{"formula": "monoclinic HfO2", "case": "complex formed by Ti substituting for Hf and a native O interstitial, most stable geometry for each charge state", "xc": "DFT-HSE06", "remark": "not checked against measurements", "(+/0) defect level above the top of the valence band [eV]": 1.24, "pressure derivative of the (+1/0) level position above the valence-band maximum [meV/GPa]": -31, "rate of change with pressure of EC − ET for the (+1/0) level [meV/GPa]": 31}
{"formula": "4H-SiC", "case": "Cr substituting for C, lattice site of multiplicity 2 and Wyckoff letter a, bonded to 4 Si, bond lengths averaging 1.89 Å", "xc": "r2SCAN with HSE06 band edges", "remark": "less sure for a partly filled d or f shell; the host's gap may be too narrow; this method missed its lab check", "(2+/+) defect level above the top of the valence band [eV]": 0.72, "(2+/+) defect level below the bottom of the conduction band [eV]": 2.42, "(+/0) defect level above the top of the valence band [eV]": 2.14, "(+/0) defect level below the bottom of the conduction band [eV]": 1.00, "(0/-) defect level above the top of the valence band [eV]": 2.89, "(0/-) defect level below the bottom of the conduction band [eV]": 0.25, "expt.": "SiC (4H, P63mc): defect level below the conduction band = 0.15 eV (for Cr, donor), defect level below the conduction band = 0.15 eV (for Cr, acceptor)"}
{"formula": "isolated germanium adatom on an unsupported 2H-WS2 monolayer", "xc": "dielectric-dependent range-separated hybrid r2SCAN", "remark": "such values missed their lab check", "(2+/+) defect level above the top of the valence band [eV]": 0.26, "(2+/+) defect level below the bottom of the conduction band [eV]": 2.67, "CTL (+2/+1) w.r.t. vacuum [eV]": -6.17, "(+/0) defect level above the top of the valence band [eV]": 1.20, "(+/0) defect level below the bottom of the conduction band [eV]": 1.72, "CTL (+1/0) w.r.t. vacuum [eV]": -5.23}
{"formula": "2H-AlN", "case": "Er substituting for Al", "xc": "r2SCAN with HSE06 band edges + a polaron self-interaction correction", "remark": "the host's gap may be too narrow; 4f levels left out", "(+/0) defect level above the top of the valence band [eV]": 0.44, "(+/0) defect level below the bottom of the conduction band [eV]": 5.16}
{"formula": "Au adatom on freestanding monolayer 2H-MoS2 under 4% biaxial tensile strain", "xc": "DFT-HSE06", "remark": "such values missed their lab check", "(+/0) defect level above the top of the valence band [eV]": 0.57, "(+/0) defect level below the bottom of the conduction band [eV]": 0.72, "CTL (+1/0) w.r.t. vacuum [eV]": -5.59}
{"formula": "InGaZnO4", "sg": "P2/m", "case": "interstitial F, with its cations ordered, in its lowest form at each charge", "xc": "DFT-HSE06", "remark": "not checked against measurements", "(0/-) defect level above the top of the valence band [eV]": 0.95, "pressure derivative of the (0/-1) level position above the valence-band maximum [meV/GPa]": -26, "rate of change with pressure of EC − ET for the (0/-1) level [meV/GPa]": 49}
{"formula": "interstitial hydrogen within the layer of free-standing single-layer 2H-WSe2", "xc": "DFT-HSE06", "remark": "such values missed their lab check", "(+/0) defect level above the top of the valence band [eV]": 1.27, "(+/0) defect level below the bottom of the conduction band [eV]": 0.80, "CTL (+1/0) w.r.t. vacuum [eV]": -4.20, "(0/-) defect level above the top of the valence band [eV]": 2.18, "(0/-) defect level below the bottom of the conduction band [eV]": -0.10, "CTL (0/-1) w.r.t. vacuum [eV]": -3.30}
{"formula": "monoclinic ZrO2", "sg": "P2_1/c, no. 14", "case": "S substituting for O, O site with 3 Zr ligands, mean bond length 2.09 Å, net spin moment 1 μB when the charge is +1 and 0 μB when it is 0", "xc": "DFT-r2SCAN", "remark": "it has rearranged away from the named sites; one charge is never the lowest (negative U); this method missed its lab check", "(+/0) defect level above the top of the valence band [eV]": 0.93, "(+/0) defect level below the bottom of the conduction band [eV]": 3.22}